Q: What does r²SCAN give for the (100) surface of TaNbSe8 (P422) (5.9 Å film) (remark: doubtful: it includes the strain energy of another functional's geometry)?
A: The surface energy per unit area is 0.06 J m⁻².

Task: estimate the LDA result for SrPbHfTiO6 (I-4) (remark: doubtful).
Answer: effective mass of electrons 0.85 m₀